{"compound": "Ca2Ir4InGe3", "space_group": "P-4m2, No. 115", "system": "-2.4% axial strain in the [001] direction", "method": "MACE-MPA-0 (machine-learned potential)", "energy relative to the unstrained structure [meV atom⁻¹]": 2.468, "uniaxial tensile stress (negative in compression) [GPa]": -1.664}
{"compound": "ordered Hf0.5Zr0.5Ga", "space_group": "C2, No. 5", "system": "(100) biaxial strain, ε = -3%", "method": "SevenNet-0 (machine-learned potential)", "energy relative to the unstrained structure [meV atom⁻¹]": 17.60, "mean biaxial stress (tension positive) [GPa]": -5.196}
{"compound": "stannite-type copper manganese tin sulfide", "system": "+1% [001] uniaxial strain, lateral dimensions fixed", "method": "MACE-MPA-0 (machine-learned potential)", "energy relative to the unstrained structure [meV atom⁻¹]": 0.499, "uniaxial tensile stress (negative in compression) [GPa]": 0.766}
{"compound": "R-phase NiTi", "space_group": "P-3, No. 147", "system": "+1.12% shear deformation between [0001] and [1-100]", "method": "MEAM (force field)", "remark": "doubtful: this method may have relaxed the cell to another structure than the given one", "energy relative to the unstrained structure [meV atom⁻¹]": 0.055, "shearing stress [GPa]": 0.125}
{"compound": "yttrium disilicate (Y2Si2O7)", "space_group": "P2_1/m, No. 11", "system": "(010) biaxial strain, ε = +1%", "method": "MACE-MPA-0 (machine-learned potential)", "energy relative to the unstrained structure [meV atom⁻¹]": 1.377, "mean biaxial stress (tension positive) [GPa]": 1.658}
{"compound": "Sr2RuCuZn6", "space_group": "C2/m, No. 12", "system": "biaxially strained by +3% in the (001) plane, cell otherwise fixed", "method": "PET-OMat-S (machine-learned potential)", "energy relative to the unstrained structure [meV atom⁻¹]": 12.68, "mean biaxial stress (tension positive) [GPa]": 2.906}
{"compound": "NbMoCr2N2", "space_group": "P4mm", "system": "-1.5% biaxial strain in the (001) plane, other dimensions held", "method": "SevenNet-l3i5 (machine-learned potential)", "energy relative to the unstrained structure [meV atom⁻¹]": 8.159, "mean biaxial stress (tension positive) [GPa]": -8.099}
{"compound": "GaAl2As3", "space_group": "P3m1, No. 156", "system": "(0001) biaxial strain, ε = +2.4%", "method": "PET-OMat-S+D3(BJ) (machine-learned potential)", "energy relative to the unstrained structure [meV atom⁻¹]": 12.68, "mean biaxial stress (tension positive) [GPa]": 3.553}
{"compound": "HfSn2SSe5", "space_group": "P3m1, No. 156", "system": "+1.5% axial strain in the [1-100] direction", "method": "PET-OMat-S+D3(BJ) (machine-learned potential)", "energy relative to the unstrained structure [meV atom⁻¹]": 1.732, "uniaxial tensile stress (negative in compression) [GPa]": 1.497}
{"compound": "Pb5S2SeTe2", "space_group": "I4mm, No. 107", "system": "biaxially strained by +3% in the (110) plane, cell otherwise fixed", "method": "DFT (r2SCAN)", "energy relative to the unstrained structure [meV atom⁻¹]": 14.91, "mean biaxial stress (tension positive) [GPa]": 2.367}
{"compound": "LaAg2O4", "space_group": "I4_1/a, No. 88", "system": "(001) biaxial strain, ε = -1.5%", "method": "SG4", "energy relative to the unstrained structure [meV atom⁻¹]": 3.442, "mean biaxial stress (tension positive) [GPa]": -2.523}
{"compound": "RhSn2", "space_group": "Cmce", "system": "+1% uniaxial strain along [100]", "method": "PET-MAD-S 1.6 (machine-learned potential)", "energy relative to the unstrained structure [meV atom⁻¹]": 0.752, "uniaxial tensile stress (negative in compression) [GPa]": 1.159}